First-principles data

With r²SCAN+rVV10, we obtain for the reaction Ga-O-H* + SiMe3(NMe2) → Ga-O-SiMe3* + HNMe2 (next cycle's ligand exchange; following O-H* + GaMe3 → O-GaMe2* + CH4 and then O-GaMe2* + H2O → O-GaMe(OH)* + CH4 and then O-GaMe(OH)* + H2O → O-Ga(OH)2* + CH4; the grafted Ga is bonded to one O and one OH of the surface) on α-cristobalite SiO2(101) surface with 4.9 single silanol groups/nm² (periodic cell with a 1.63 nm² cross section) (remark: the starting surface has a lower form) a new Si-O bond length in the product of 1.66 Å and a new H-O bond length in the product of 0.98 Å.